Computed values

Task: estimate the HISS result for an O vacancy with added H near the interface of amorphous SiO2 on β-Ga2O3(-201) (1.0 Å into the β-Ga2O3 from interface 1) (remark: one site in one model; a metastable level in HSE06; the same calculation in HSE06 missed its lab check).
Answer: ε(0/-1) above the β-Ga2O3 valence band maximum 5.06 eV

Q: What does DFT-r2SCAN give for (V_O + S) near the interface of β-Ga2O3(-201) with overlying amorphous Al2O3 (1.1 Å into the amorphous Al2O3 from interface 1) (remark: one site in one model; a metastable level in HSE06; the glass itself may hold the carrier; the same calculation in HSE06 missed its lab check)?
A: The ε(+1/0) above the β-Ga2O3 valence band maximum is 0.91 eV.